Q: What does MACE-MPA-0 (machine-learned potential) give for Se_S (site 2 of 3) in PtTa2S6 in C2/m (1 in every 18 substituted) (remark: doubtful: it includes the strain energy of another functional's geometry)?
A: The substitutional energy is 0.23 eV.

Q: What does optB86b-vdW give for Pb_S in orthorhombic indium monosulfide (1 in every 16 substituted) (remark: doubtful: it includes the strain energy of another functional's geometry)?
A: The substitutional energy is 3.17 eV.

Q: What does PBEsol give for Sn substituting for Si in Hf5Si3 in P63/mcm (1 in 18)?
A: The substitutional energy is 1.24 eV.

Q: What does SG4 give for Ga_Si in ZrCoSi in Pnma (1 in every 8 substituted)?
A: The substitutional energy is 1.22 eV.

Q: What does r²SCAN-L give for Ga substituting for Sb in Hf2Ti2BiSb in I4mm (1 in 5) (remark: doubtful: it includes the strain energy of another functional's geometry)?
A: The substitutional energy is -0.02 eV.

Q: What does LDA give for Se_P in CuPS in Pnma (1 in every 8 substituted) (remark: doubtful: it includes the strain energy of another functional's geometry)?
A: The substitutional energy is 1.03 eV.

Q: What does mBEEF give for Br_S (site 2 of 3) in PdNb2S6 in C2/m (1 in every 18 substituted) (remark: doubtful: it includes the strain energy of another functional's geometry)?
A: The substitutional energy is 0.19 eV.

Q: What does PBEsol give for Si substituting for P in Ba4Au2AsP in P2/m (1 in 4)?
A: The substitutional energy is 2.52 eV.

Q: What does PBEsol give for Li_Ni in MnFePtNi in Imm2 (1 in every 8 substituted)?
A: The substitutional energy is 0.15 eV.

Task: estimate the r2SCAN result for Zr substituting for Nb (next to 12 Co and 4 Nb) in TiNb3Co8 in P3m1 (1 in 9) (remark: doubtful).
Answer: substitutional energy -0.14 eV

Q: What does r²SCAN+D3(BJ)-ATM give for Bi_P (site 3 of 3) in In4P2AsSb in Pmm2 (1 in every 8 substituted)?
A: The substitutional energy is 0.71 eV.

Q: What does HSE06 give for Sn_Ga (site 2 of 3) in Sr2Rh3PtGa4 in P-4m2 (1 in every 16 substituted)?
A: The substitutional energy is 0.24 eV.

Q: What does r2SCAN give for Al_Fe in perovskite strontium ferrate(IV) (1 in every 8 substituted) (remark: doubtful)?
A: The substitutional energy is -3.31 eV.

Q: What does PBEsol give for Ni_Zn in Ag5ZnSb in P4/mmm (1 in every 4 substituted)?
A: The substitutional energy is 0.92 eV.

Q: What does vdW-DF2 give for Zn_Ag (site 1 of 2) in Ag3PSe4 in I-42m (1 in every 12 substituted)?
A: The substitutional energy is -0.36 eV.

Q: What does optB86b-vdW give for Be_Cd in chalcopyrite cadmium germanium arsenide (1 in every 8 substituted) (remark: doubtful: it includes the strain energy of another functional's geometry)?
A: The substitutional energy is 0.09 eV.

Q: What does PBEsol give for Zr_Hf in GeHfO3 in R3m (1 in every 9 substituted) (remark: doubtful)?
A: The substitutional energy is 0.15 eV.

Task: estimate the PBEsol result for As_Se (next to 1 Mn and 2 Pt) in a sheet of MnPt2Se6 (1 in every 18 substituted).
Answer: substitutional energy 1.00 eV

Q: What does PET-OMat-S (machine-learned potential) give for Si substituting for Ga (4-fold site) in La2Au4AgGa3 in C222 (1 in 9)?
A: The substitutional energy is 0.14 eV.

Q: What does PBEsol give for Te_Se in stannite copper cadmium tin selenide in I-42m (1 in every 16 substituted)?
A: The substitutional energy is 0.44 eV.

Q: What does WC give for Sb_Te in ordered PbSe0.5Te0.5 in Pmmn (1 in every 8 substituted)?
A: The substitutional energy is 1.15 eV.

Q: What does HSE06 give for N substituting for O (next to 2 Ti and 1 V) in WTi2VO8 in Cmmm (1 in 16) (remark: not the ground state; doubtful: it includes the strain energy of another functional's geometry)?
A: The substitutional energy is 3.10 eV.

Q: What does MACE-MPA-0 (machine-learned potential) give for B_Al in In7AlAs3Sb5 in P3m1 (1 in every 4 substituted)?
A: The substitutional energy is 3.07 eV.

Q: What does WC give for Zr_Se in strontium selenite (SrSeO3) in Pnma (1 in every 8 substituted) (remark: doubtful: it includes the strain energy of another functional's geometry)?
A: The substitutional energy is -6.30 eV.

Task: estimate the r2SCAN result for Bi_Ag in chalcopyrite silver aluminum telluride (1 in every 8 substituted).
Answer: substitutional energy 1.96 eV

Q: What does HSE06 give for Mg_Au in K3Au3As2 in R-3m (1 in every 12 substituted) (remark: doubtful: it includes the strain energy of another functional's geometry)?
A: The substitutional energy is 0.44 eV.

Q: What does r2SCAN give for W_Ti (site 2 of 2) in TiTaC2 in P2/m (1 in every 6 substituted)?
A: The substitutional energy is 2.43 eV.

Task: estimate the SOGGA11 result for Ca_Sc in monoclinic wolframite scandium niobate (1 in every 4 substituted).
Answer: substitutional energy 3.65 eV

Task: estimate the r2SCAN result for Ta_Ti in SnB2TiO6 in R-3 (1 in every 4 substituted) (remark: doubtful: the cells may differ in a second way, such as a distortion that only some of them made, so their differences needn't come from the stated change).
Answer: substitutional energy 1.30 eV

Q: What does WC give for Sn_Ga in BaAu2GaGe in Cmme (1 in every 6 substituted) (remark: doubtful: it includes the strain energy of another functional's geometry)?
A: The substitutional energy is 0.03 eV.

Task: estimate the LDA result for Sb substituting for Te in Cd3HgSe2Te2 in Amm2 (1 in 8) (remark: doubtful: it includes the strain energy of another functional's geometry).
Answer: substitutional energy 1.33 eV

Task: estimate the PBEsol result for W_In in beta-W-type Nb3In (1 in every 8 substituted).
Answer: substitutional energy -0.52 eV